Simulation summary

## monoclinic gallium(III) oxide, Ta substitutional on Ga, charge +1, spin 1/2, on the Ga site with 6 O at a mean 2.00 Å, about Cs symmetry, nucleus: Ga with 6 O at 1.91 to 2.08 Å, 3.14 Å from the atom with the most spin, mean of 2 alike
DD-PBE0 on HSE06 geometries results
remark: sensitive to the k-mesh
⁶⁹Ga quadrupolar coupling constant C_Q: 7.61 MHz
net spin within the atom's Voronoi cell: 0.017 electrons

## H interstitial in 4:1:1 (In:Ga:Sn) amorphous In-Ga-Sn oxide, simulation cell of 155 atoms, sample ID 5
r2SCAN results
remark: a learned potential made the glass; not checked against measurements; the RPA puts such levels lower in energy
thermodynamic transition level (+1/-1) below E_C (most favorable site per charge state, only hydride configurations at q = -1): -1.63 eV

## a-In₂O₃ with interstitial O, site whose q = 0 relaxed structure is a peroxide, In–O distances 2.16 and 2.22 Å to one O and 2.11, 2.33 and 2.53 Å to its partner
r2SCAN results
remark: a learned potential made the glass; not checked against measurements, and a related check on crystals missed; a single hole may be bound too weakly; one site in one model
effective electron–electron correlation energy U: -0.15 eV

## zircon-type ZrSiO₄, Al substitutional on Si paired with a F substitutional on O, charge -1, spin 1/2, about Cs symmetry, nucleus: O with 1 Si at 1.61 Å and 2 Zr at 2.19 to 2.21 Å, 2.21 Å from the atom with the most spin, mean of 2 alike
HSE06 results
remark: the sign means little, as η is near 1
¹⁷O quadrupole coupling constant: -2.71 MHz
quadrupole asymmetry parameter: 0.96